{"formula": "Cl substituting for Ni at the metastable form of the coincidence interface of NiAl(110) with N-terminated wurtzite AlN(000-1)", "case": "substituting at the Ni site of greatest compression, areal density one solute per 0.93 nm², 8:11 cell matching, rotation angle 12.4°, AlN in-plane strains of 3.7% and -2.7%", "xc": "r2SCAN meta-GGA", "remark": "not checked against measurements; an idealized interface, with no sites tried inside the AlN; the clean interface may be only metastable; the solute relaxes over 1 Å off that site", "ΔE_seg from a substitutional site in bulk NiAl (negative = attractive) [eV]": -2.28}
{"formula": "Cu on the Ni site at the coincidence interface between NiAl(110) and O-terminated α-quartz SiO₂(0001)", "case": "substitutional on Ni (1.5 Å from the interface plane, one solute per 1.74 nm²), 15:8 commensurate cells, misorientation 30°, SiO₂ strains 2.9% and 0.8%", "xc": "r2SCAN meta-GGA", "remark": "not checked against measurements; an idealized interface, with no sites tried inside the SiO2; the partner has distorted", "ΔE_seg from a substitutional site in bulk NiAl (negative = attractive) [eV]": -0.54}
{"formula": "Mn substituting for Al at the Σ3 (111)[1-10] symmetric tilt grain boundary in CsCl-type NiAl", "case": "substituting on the most open Al site, one solute atom per 0.57 nm²", "xc": "r2SCAN meta-GGA", "remark": "not checked against measurements", "ΔE_seg from a substitutional site in bulk NiAl (negative = attractive) [eV]": -0.13}
{"formula": "substitutional S on the Ni site at the NiAl(110)/Ru(0001) coincidence interface", "case": "in place of nickel at 1.1 Å from the interface, solute coverage of one atom per 0.93 nm², 8 surface cells matched to 15, twisted by 30°, ruthenium under -0.2% and -2.2% strain", "xc": "r2SCAN meta-GGA", "remark": "not checked against measurements; an idealized interface, with no sites tried inside the Ru", "ΔE_seg from a substitutional site in bulk NiAl (negative = attractive) [eV]": -1.72}
{"formula": "P-for-Ni substitution at the CSL interface of NiAl(110) and 3C-SiC(111) (Si-terminated)", "case": "solute replacing the most open Ni atom, one per 1.16 nm², 10:14 surface-cell coincidence, 10.9° rotation, strain on SiC 1.4% and -0.6%", "xc": "r2SCAN meta-GGA", "remark": "not checked against measurements; an idealized interface, with no sites tried inside the SiC", "ΔE_seg from a substitutional site in bulk NiAl (negative = attractive) [eV]": -1.01}